{"formula": "Gd₃CuSnS₇ (gadolinium copper tin sulfide)", "sg": "P6₃", "case": "temp. 300 K", "xc": "r2SCAN", "median heat-carrier MFP [nm]": 23, "median heat-carrier speed [km s⁻¹]": 1.9, "median lifetime of the phonons responsible for heat conduction [ps]": 12}
{"formula": "Mg₃VO₄ (magnesium vanadium oxide)", "sg": "P2/c", "case": "temp. 600 K", "xc": "r2SCAN+U", "median heat-carrier MFP [nm]": 16, "median heat-carrier speed [km s⁻¹]": 5.1, "median lifetime of the phonons responsible for heat conduction [ps]": 3.3}
{"formula": "NaCdPO₄", "sg": "Pnma", "case": "temp. 300 K", "xc": "r2SCAN", "median heat-carrier MFP [nm]": 21, "median heat-carrier speed [km s⁻¹]": 2.5, "median lifetime of the phonons responsible for heat conduction [ps]": 6.5}
{"formula": "hexagonal delafossite AgFeO₂", "case": "temp. 600 K", "xc": "r2SCAN+U", "median heat-carrier MFP [nm]": 22, "median heat-carrier speed [km s⁻¹]": 3.7, "median lifetime of the phonons responsible for heat conduction [ps]": 5.1}
{"formula": "DyWO₄Cl", "sg": "C2/m", "case": "temp. 300 K", "xc": "r2SCAN", "median heat-carrier MFP [nm]": 12, "median heat-carrier speed [km s⁻¹]": 2.3, "median lifetime of the phonons responsible for heat conduction [ps]": 4.8}
{"formula": "PbPdF₄ (lead palladium fluoride)", "sg": "I4/mcm", "case": "temp. 300 K", "xc": "r2SCAN", "median heat-carrier MFP [nm]": 12, "median heat-carrier speed [km s⁻¹]": 1.6, "median lifetime of the phonons responsible for heat conduction [ps]": 6.5}
{"formula": "Bi₂MnRuO₈ (bismuth manganese ruthenium oxide)", "sg": "Cmmm", "case": "temp. 300 K", "xc": "r2SCAN+U", "median heat-carrier MFP [nm]": 28, "median heat-carrier speed [km s⁻¹]": 3.0, "median lifetime of the phonons responsible for heat conduction [ps]": 9.4}
{"formula": "Mg14ZnMnO16", "sg": "Pmmm", "case": "at 300 K", "xc": "r2SCAN+U", "median heat-carrier MFP [nm]": 220, "median heat-carrier speed [km s⁻¹]": 5.8, "median lifetime of the phonons responsible for heat conduction [ps]": 42}
{"formula": "Cr₂Al intermetallic", "sg": "I4/mmm", "case": "temp. 300 K", "xc": "r2SCAN", "median heat-carrier MFP [nm]": 59, "median heat-carrier speed [km s⁻¹]": 3.6, "median lifetime of the phonons responsible for heat conduction [ps]": 18}
{"formula": "Zr3O", "sg": "P6322", "case": "at 600 K", "xc": "r2SCAN", "median heat-carrier MFP [nm]": 16, "median heat-carrier speed [km s⁻¹]": 2.5, "median lifetime of the phonons responsible for heat conduction [ps]": 7.6}
{"formula": "MnAlF₅ (manganese aluminum fluoride)", "sg": "C2/c", "case": "temp. 300 K", "xc": "r2SCAN+U", "median heat-carrier MFP [nm]": 1.8, "median heat-carrier speed [km s⁻¹]": 2.8, "median lifetime of the phonons responsible for heat conduction [ps]": 0.68}
{"formula": "ordered Mg₀.₅Cd₀.₅Te", "sg": "Pm", "case": "temp. 300 K", "xc": "r2SCAN+rVV10", "median heat-carrier MFP [nm]": 60, "median heat-carrier speed [km s⁻¹]": 1.3, "median lifetime of the phonons responsible for heat conduction [ps]": 41}
{"formula": "Ca4Se3S", "sg": "P4/mmm", "case": "at 600 K", "xc": "r2SCAN+rVV10", "median heat-carrier MFP [nm]": 17, "median heat-carrier speed [km s⁻¹]": 2.7, "median lifetime of the phonons responsible for heat conduction [ps]": 7.1}
{"formula": "CuCoGeS₄", "sg": "Imma", "case": "temp. 300 K", "xc": "r2SCAN", "median heat-carrier MFP [nm]": 150, "median heat-carrier speed [km s⁻¹]": 3.4, "median lifetime of the phonons responsible for heat conduction [ps]": 35}
{"formula": "CuZrTiO5", "sg": "P212121", "case": "at 300 K", "xc": "r2SCAN", "median heat-carrier MFP [nm]": 22, "median heat-carrier speed [km s⁻¹]": 3.3, "median lifetime of the phonons responsible for heat conduction [ps]": 6.8}
{"formula": "α2-Ti₃Al", "case": "temp. 300 K", "xc": "r2SCAN", "median heat-carrier MFP [nm]": 31, "median heat-carrier speed [km s⁻¹]": 3.6, "median lifetime of the phonons responsible for heat conduction [ps]": 9.3}
{"formula": "Ba2Ge2Se5", "sg": "Pnma", "case": "at 300 K", "xc": "r2SCAN+rVV10", "median heat-carrier MFP [nm]": 23, "median heat-carrier speed [km s⁻¹]": 1.6, "median lifetime of the phonons responsible for heat conduction [ps]": 12}
{"formula": "SrTiSi3O9", "sg": "P-6c2", "case": "at 300 K", "xc": "r2SCAN", "median heat-carrier MFP [nm]": 6.3, "median heat-carrier speed [km s⁻¹]": 3.0, "median lifetime of the phonons responsible for heat conduction [ps]": 2.9}
{"formula": "Ag₂In₂SiS₆", "sg": "Cc", "case": "temp. 300 K", "xc": "r2SCAN", "median heat-carrier MFP [nm]": 46, "median heat-carrier speed [km s⁻¹]": 1.7, "median lifetime of the phonons responsible for heat conduction [ps]": 22}
{"formula": "ordered Mg₀.₅Hg₀.₅Se", "sg": "P3m1", "case": "temp. 300 K", "xc": "r2SCAN+rVV10", "median heat-carrier MFP [nm]": 11, "median heat-carrier speed [km s⁻¹]": 1.9, "median lifetime of the phonons responsible for heat conduction [ps]": 4.9}
{"formula": "Tb₂GeB₂O₈", "sg": "Pbcn", "case": "temp. 300 K", "xc": "r2SCAN", "median heat-carrier MFP [nm]": 56, "median heat-carrier speed [km s⁻¹]": 2.7, "median lifetime of the phonons responsible for heat conduction [ps]": 17}
{"formula": "Y₂CuInS₄ (yttrium copper indium sulfide)", "sg": "Cmcm", "case": "temp. 300 K", "xc": "r2SCAN", "median heat-carrier MFP [nm]": 3.8, "median heat-carrier speed [km s⁻¹]": 1.6, "median lifetime of the phonons responsible for heat conduction [ps]": 2.5}
{"formula": "β-Ga₂Se₃", "case": "temp. 600 K", "xc": "r2SCAN", "median heat-carrier MFP [nm]": 40, "median heat-carrier speed [km s⁻¹]": 2.0, "median lifetime of the phonons responsible for heat conduction [ps]": 18}
{"formula": "Ag₂Cr₃SbS₈", "sg": "R3̄m", "case": "temp. 600 K", "xc": "r2SCAN", "median heat-carrier MFP [nm]": 21, "median heat-carrier speed [km s⁻¹]": 2.4, "median lifetime of the phonons responsible for heat conduction [ps]": 9.3}